transition-state theory on HSE06-D3(BJ)//r²SCAN+rVV10 run on HfO2(-111) (monoclinic, chlorinated, terminal Cl 2.3/nm², bridging Cl 6.9/nm²), reaction Cl* + Hf(MeCp)2Me(OMe) → Me* + Hf(MeCp)2Cl(OMe) (Hf(MeCp)2Me(OMe) = methoxo(methyl)bis(methylcyclopentadienyl)hafnium), A = 1.31 nm², P = 10 Pa (remark: not checked against measurements; includes the strain of a crowded layer) finished: Arrhenius activation energy of the gaseous product's desorption step, 250 °C = 0.76 eV, log10 of the rate coefficient for desorption of the gaseous product in s⁻¹ at 250 °C = 10.7